Computed values

At the r2SCAN+rVV10 level, the reaction P=O + HF → P(F)-OH of one molecule with one P=O bond in PSG with a 1:8 P:Si atomic ratio (modeled as Si32P4O74) (at one 1.46 Å bond picked for a low transition state, with the attacked P bonded to 4 O, and the double bond's O to 1 P, at the transition state) (remark: the glass is a bond-switching model; other bonds change too; the highest of 2 saddles) shows a distance from the attacked P to the double bond's O of 1.56 Å, a r(P_attacked–F_molecule) of 1.96 angstrom, a d(F_molecule–H_transferred) of 2.13 angstrom and a distance from the double bond's O to the transferred H of 0.98 Å. At the ωB97M-V//PBE0-D3(BJ) level, the gas-phase reaction Rh(hfac)(chd) → Rh(hfac) + chd (chd: 1,3-cyclohexadiene, hfac: hexafluoroacetylacetonato) (remark: not checked against measurements; unsure, as CCSD(T) disagrees; a ground state's spin is unsure) shows a DH_298 (bond dissociation enthalpy) of 292.3 kJ/mol, a reaction Gibbs free energy at 298 K and 1 bar of 229 kJ/mol, a reaction Gibbs free energy at 500 K and 1 bar of 184 kJ/mol and a reaction Gibbs free energy at 700 K and 1 bar of 139 kJ/mol. At the r2SCAN ΔSCF on r2SCAN+rVV10 geometries level, a C atom (bonded to 3 H and C) of intact adsorbed HNEtMe on bare NiSi(010), in the setting Pnma, whose b is the shortest axis (coverage 0.89 per nm²) (remark: not checked against measurements; the thin slab distorts; the surface is metastable, as it has a lower form; the hole is probably overscreened in this small cell) shows a core-level C 1s binding-energy shift (relative to C bonded to 3 H and C in gaseous HNEtMe, after adding the adsorbate-free surface's work function) of -0.01 eV and a final-state (screening) part of the C 1s shift (relative to C bonded to 3 H and C in gaseous HNEtMe, after adding the adsorbate-free surface's work function) of -1.71 eV. At the LAK on r2SCAN geometries level, the nearest metal to an H on metal at an O vacancy holding two H (charge 0) in amorphous In-Zn oxide (In:Zn = 1:1) (remark: such values missed their lab check, which had only other elements; a learned potential made the glass; most sites include a lasting rearrangement of the glass) shows an absolute value of C_Q(¹¹⁵In), averaged over 5 In-occupied sites of 264 MHz, a minimum magnitude of the ¹¹⁵In quadrupolar coupling constant C_Q over 5 In sites of 101 MHz, a ¹¹⁵In C_Q magnitude (max. of 5 In sites) of 393 MHz and a 1σ width of the distribution of indium-115 quadrupolar coupling (C_Q) magnitudes over 5 In sites of 108 MHz. According to r²SCAN, an O atom (bonded to 1 Ga and 2 Zn; 3.46 Å from the defect) at an O vacancy (charge 0; the missing O was bonded to 1 In, 1 Ga and 2 Zn; nearest metals Ga at 1.6 Å, Zn at 1.8 Å, In at 2.2 Å, Zn at 2.6 Å and Ga at 3.5 Å) in low-density non-crystalline InGaZnO4 (mass density 5.53 g/cm³) (remark: such values missed their lab check; a learned potential made the glass) has a ¹⁷O QCC (C_Q) of 4.63 MHz and an EFG asymmetry parameter η of 0.29. According to r²SCAN, the 11 O atoms (those within 4 Å of the defect) at an O vacancy (charge 0; the missing O was bonded to 2 Ga and 1 Zn; nearest metals Ga at 1.5 Å, Ga at 1.7 Å, Zn at 2.2 Å, Ga at 3.2 Å and Ga at 3.3 Å) in amorphous gallium-zinc oxide (2:1 Ga:Zn) (remark: not checked against measurements; a learned potential made the glass) has an initial-state contribution to the mean oxygen 1s binding-energy shift from the same atoms in the absence of the defect of -0.04 eV. At the HSE level, amorphous In2O3 with one added water molecule (intact or forming two hydroxyl groups) (at a site beside a void where it rests at charge 0 as two hydroxyls, with O bonded to In at 2.18 Å, In at 2.22 Å, In at 2.27 Å, and O bonded to In at 2.19 Å, In at 2.20 Å, In at 2.35 Å) (remark: a learned potential made the glass; not checked against measurements, and a related check on crystals missed; one site in one model) shows a ΔE(molecule → 2 OH) of -0.11 eV. According to HSE, Ga3Hf2 (Fdd2) (r2SCAN-optimized geometry with lattice parameters c < a < b) has a mean Fermi velocity v_F of 5.62 ×10⁵ m/s. At the rev-vdW-DF2 level, S in place of one Si atom in the top plane of the Si-terminated NbSi2(10-12) surface (remark: this method missed its lab check on pure metals) shows a substitution energy of S for Si (S referenced to gas-phase H2S minus H2, Si to solid Si) of -1.40 eV and an E_seg (vs. equivalent site 4.1 Å deep, negative when this site is preferred) of -1.59 eV. At the LAK on r2SCAN geometries level, an O atom (bonded to 3 In and 1 Zn; 3.24 Å from the defect) at interstitial H (charge -1; as H on metal; nearest metals In at 1.7 Å, Ga at 1.9 Å, Zn at 2.9 Å, Ga at 3.0 Å and Ga at 3.2 Å) in amorphous In-Ga-Zn oxide (In:Ga:Zn = 3:1:2) (remark: such values missed their lab check; a learned potential made the glass; usually not the lowest form at this charge) shows a ¹⁷O QCC (C_Q) of -1.55 MHz. According to r²SCAN, substitutional Mo on Co sites at the Σ11 (113)[1-10] symmetric tilt grain boundary of fluorite-type CoSi2 (one solute per 0.94 nm² of boundary area) (remark: not checked against measurements; the fracture surfaces are metastable; the host has moments that may be an artifact) has a Rice-Wang strengthening energy per solute atom (positive = strengthening, negative = embrittling), solute in its most stable site on either fracture surface of -0.37 eV, an areal change in separation energy caused by the solute, for the most favorable site on either fracture surface of -0.06 J/m^2 and an E(solute at its most stable site on either fracture surface) − E(solute substituted in bulk CoSi2) of -2.12 eV. At the HSE06 on r2SCAN geometries level, an O atom (bonded to 2 Ga and 2 Zn; to 2 Ga and 1 Zn without the defect; 3.08 Å from the defect) at an O vacancy (charge +2; the missing O was bonded to 1 In and 2 Ga; nearest metals Ga at 2.2 Å, In at 2.6 Å, Ga at 3.0 Å, Zn at 3.4 Å and In at 3.5 Å) in amorphous In-Ga-Zn oxide (In:Ga:Zn = 1:3:2) (remark: such values missed their lab check; a learned potential made the glass; includes a lasting rearrangement of the glass) shows a ¹⁷O QCC (C_Q) of 4.63 MHz.